Computed values

hybrid DFT (HSE06) predicts that Ba2 O1 Se1 in P4/nmm has a calculated direct band gap of 3.105 eV.
DSH gives Ga2 S1 Te2 in Imm2 (+1.5% biaxial (100) strain at constant perpendicular cell length) a calculated direct band gap of 2.679 eV.
hybrid DFT (HSE06) predicts that Cd3 Pb1 Se3 Te1 in Pmm2 has a calculated direct band gap of 2.339 eV.
DFT (PBEsol) gives Ca1 O3 Sb1 in C2/m a calculated direct band gap of 1.767 eV.
hybrid DFT (HSE06) gives LiTaS3 in Pnma (+3% biaxial strain in the (010) plane) a calculated direct band gap of 1.745 eV.
GW (G₀W₀@r²SCAN) gives S in Pnnm (+2.4% biaxial strain in the (010) plane) a calculated direct band gap of 3.925 eV.
CAM-B3LYP gives B2 Pb1 S6 Sr1 in R-3 a calculated direct band gap of 3.614 eV.
HSE06+D3 gives alpha-CF₄ (+1.5% biaxial (001) strain at constant perpendicular cell length) a calculated direct band gap of 11.79 eV, an E_strained − E_unstrained of -0.346 meV per atom and an average in-plane stress (σ_xx + σ_yy)/2 (tensile > 0) of 0.186 GPa.
rVV10 predicts that XeF2 in I4/mmm (+1.5% uniaxial strain along [001]) has a calculated direct band gap of 2.342 eV.
hybrid DFT (HSE06) predicts that Cd2 Cl12 Ir2 K1 Rb1 in C2 (ε_[100] = +1%, uniaxial) has a calculated direct band gap of 3.831 eV.
hybrid DFT (HSE06) gives Al2 Mg2 O5 in P6₃/mmc a calculated direct band gap of 5.457 eV, an orientationally averaged effective hole mass (harmonic average) of 2.237 m_e and a median photon energy of the optical transitions of 13.43 eV.
HSE06@PBE predicts that Mg1 O6 Sn5 in P4mm (biaxial ε_∥ = -2%, (001) plane) has a calculated direct band gap of 1.890 eV.
HSE06+D3 predicts that I6 Sn1 Sr2 in R-3m (under 2 GPa) has a calculated direct band gap of 2.636 eV.
hybrid DFT (HSE06) predicts that Ba2LaTaO6 in R-3 (-1.5% biaxial strain in the (11-20) plane, other dimensions held) (remark: doubtful: the cells may differ in a second way, such as a distortion that only some of them made, so their differences needn't come from the stated change) has a calculated direct band gap of 5.296 eV, an orientationally averaged effective hole mass (harmonic average) of 1.445 m_e, an E_strained − E_unstrained of 7.036 meV per atom and an average in-plane stress (σ_xx + σ_yy)/2 (tensile > 0) of -4.423 GPa.
hybrid DFT (HSE06) predicts that Bi1 Ga1 O6 S1 in P312 (remark: doubtful: two programs disagree under PBEsol) has a calculated direct band gap of 3.862 eV.
MN12-SX predicts that Hf1 Se3 in Cmcm has a calculated direct band gap of 1.387 eV.
HSE06@PBE predicts that SiC in R-3m has a calculated direct band gap of 2.680 eV. In experiments on SiC (3C, F-43m), the smallest direct gap is 5.8 eV (X5v-X1c critical point transition, assigned with band calculation, reflectivity).
hybrid DFT (HSE06) predicts that Au1 S3 Sn1 Y1 in Cmcm (biaxial ε_∥ = +1.5%, (001) plane) has a calculated direct band gap of 1.593 eV.
evGW0@r²SCAN predicts that Bi1 Cl6 In1 Rb2 in Fm-3m has a calculated direct band gap of 2.526 eV and a median photon energy of the optical transitions of 6.560 eV.
optB88-vdW predicts that C26H12Se8 in P-1 has a calculated direct band gap of 1.597 eV.
hybrid DFT (HSE06) gives Hg1 S1 Se1 Zn1 in P3m1 a calculated direct band gap of 1.297 eV.
DFT (r2SCAN) predicts that Cu1 Ga2 P1 Se2 in I-4m2 has a calculated direct band gap of 0.563 eV.
evGW@r²SCAN gives stannite-type Cu₂HgSiTe₄ (under 3 GPa) a calculated direct band gap of 0.730 eV.
hybrid DFT (HSE06) predicts that La2 Na1 O6 Ta1 in P2₁/c (biaxial ε_∥ = -1%, (001) plane) has a calculated direct band gap of 5.897 eV, an E_strained − E_unstrained of 1.975 meV per atom and an average in-plane stress (σ_xx + σ_yy)/2 (tensile > 0) of -2.121 GPa.